r2SCAN+rVV10 predicts that the reaction Mo(CO)6 → Mo(CO)5* + CO* at a full inhibitor layer of butanal (bound by butanal → C4H7O* + ½ H2; 5.6 per nm²) on bare TiN(100) (1.78 nm² cell) (remark: not checked against measurements; from a constrained structure, not a true saddle) has a transition-state level, with the zero of energy at the separated reactants of 1.50 eV, an energy barrier with respect to the adsorbed state of 2.06 eV and an increase in TS energy caused by the inhibitor, relative to the uninhibited surface, each at its best site of 2.59 eV.
HSE06-D3(BJ)//r2SCAN+rVV10 predicts that the reaction Ru(EtCp)2 → C14H17Ru* + H* (by C-H scission; Ru(EtCp)2 = bis(ethylcyclopentadienyl)ruthenium) at a full inhibitor layer of aniline (bound by aniline + OH* → C6H6N* + H2O; 2.7 per nm²) on amorphous MoO3 with 4.1 OH per nm² (a model of molybdenum's native oxide) (1.46 nm² cell) (remark: not checked against measurements; from a constrained structure, not a true saddle; one patch of a glass that a learned potential made) has a transition-state level, with the zero of energy at the separated reactants of 0.54 eV, an energy barrier with respect to the adsorbed state of 1.58 eV and an increase in TS energy caused by the inhibitor, relative to the uninhibited surface, each at its best site of 0.54 eV.
r2SCAN+rVV10 gives the reaction Mo(CO)6 → Mo(CO)5* + CO* at a full inhibitor layer of aniline (bound by aniline → C6H6N* + ½ H2; 2.7 per nm²) on clean tungsten (110) surface (supercell area of 1.48 nm²) (remark: not checked against measurements; the top may be a constrained point on the way into the layer) a transition-state level, with the zero of energy at the separated reactants of -0.12 eV and an increase in TS energy caused by the inhibitor, relative to the uninhibited surface, each at its best site of 5.48 eV.
optB88-vdW//r2SCAN+rVV10 predicts that the reaction [C2H4S2]H* + Ru(EtCp)2 → [C2H4S2]Ru(EtCp)* + EtCpH (Ru(EtCp)2 = bis(ethylcyclopentadienyl)ruthenium) at a full inhibitor layer of 1,2-ethanedithiol (bound by ethanedithiol → C2H5S2* + ½ H2; 6.1 per nm²), less one molecule per cell, on clean copper (111) surface (supercell area of 1.48 nm²) (remark: not checked against measurements; a higher saddle may lie on the way; an unconfirmed saddle; the reference layer relaxed to a lower form) has a transition-state level, with the zero of energy at the separated reactants of 0.24 eV and an energy barrier with respect to the adsorbed state of 1.29 eV.
optB88-vdW//r2SCAN+rVV10 predicts that the reaction O-[C3H9Si]* + Hf(NMe2)4 → O-Hf(NMe2)3* + [C3H9Si]NMe2 (Hf(NMe2)4 = tetrakis(dimethylamido)hafnium) at a full inhibitor layer of (dimethylamino)trimethylsilane (bound by SiMe3(NMe2) → SiC3H9* + C2H6N*; 0.8 per nm²) on adsorbate-free amorphous HfO2 (supercell area of 1.19 nm²) (remark: not checked against measurements; one patch of a glass that a learned potential made) has a transition-state level, with the zero of energy at the separated reactants of -0.69 eV, an energy barrier with respect to the adsorbed state of 1.25 eV, a ΔE, separated reactants → adsorbed products of -2.11 eV and an overall energy change of reaction from isolated reactants to isolated products of -1.07 eV.
r2SCAN+rVV10 predicts that the reaction HfCp2Me2 → C12H15Hf* + H* (by C-H scission; HfCp2Me2 = bis(cyclopentadienyl)dimethylhafnium) at a full inhibitor layer of (dimethylamino)trimethylsilane (bound by SiMe3(NMe2) → SiC5H14N* + ½ H2; 1.9 per nm²) on bare Ru(0001) (1.57 nm² cell) (remark: not checked against measurements; the inhibitors move aside, over an unknown barrier) has a transition-state level, with the zero of energy at the separated reactants of -0.09 eV, an energy barrier with respect to the adsorbed state of 0.54 eV, an increase in TS energy caused by the inhibitor, relative to the uninhibited surface, each at its best site of 1.30 eV and a ΔE, separated reactants → adsorbed products of -1.06 eV.
HSE06-D3(BJ)//r2SCAN+rVV10 gives the reaction O-H* + Ru(tmm)(CO)3 → O-Ru(CO)3(tmm·H)* (Ru(tmm)(CO)3 = tricarbonyl(trimethylenemethane)ruthenium) at a full inhibitor layer of octylphosphonic acid (bound by OctPO3H2 + OH* → PC8H18O3* + H2O; 4.1 per nm²), less one molecule per cell, on amorphous SiO2 with 4.1 OH per nm² (1.45 nm² cell) (remark: not checked against measurements; an unconfirmed saddle; one patch of a glass that a learned potential made; the reference layer relaxed to a lower form; the slab has a lower form) a transition-state level, with the zero of energy at the separated reactants of 1.61 eV, an energy barrier with respect to the adsorbed state of 2.15 eV and an increase in TS energy caused by the inhibitor, relative to the uninhibited surface, each at its best site of 1.49 eV.
HSE06-D3(BJ)//r2SCAN+rVV10 predicts that the reaction Ru(EtCp)2 → Ru(EtCp)* + EtCp* (Ru(EtCp)2 = bis(ethylcyclopentadienyl)ruthenium) at a full inhibitor layer of aniline (bound by aniline → C6H6N* + H*; 2.7 per nm²), less one molecule per cell, on adsorbate-free amorphous Al2O3 (supercell area of 1.11 nm²) (remark: not checked against measurements; an unconfirmed saddle; one patch of a glass that a learned potential made) has a transition-state level, with the zero of energy at the separated reactants of 2.80 eV and an increase in TS energy caused by the inhibitor, relative to the uninhibited surface, each at its best site of 2.28 eV.